crystal & case & functional & strongest attractive force pulling the tungsten atom back towards the surface [eV/Å] & upward displacement of the W atom at maximum force [Å] & outgoing angle θ$_{out}$ measured from the normal as the W gets clear of the surface [deg] & parallel kinetic energy E$_{∥}$ of W on clearing the surface [eV] & kinetic energy E$_{k}$ of the slab as the tungsten atom comes free of the surface [eV] & greatest atomic displacement in the substrate at the instant the recoiling W escapes [Å] \\
\hline
clean W(110) surface after addition of 10.6 H/nm² & recoil ejection of W from the surface, kick along the outward normal to the W atom, which has 10 W-W and 3 W-H bonds to the surface and lies 1.06 Å below the highest atom, 0.85 nm² cell at 0 K, one trajectory after a recoil of 11.64 eV & r2SCAN molecular dynamics & 3.99 & 1.84 & 30 & 0.24 & 0.68 & 0.36 \\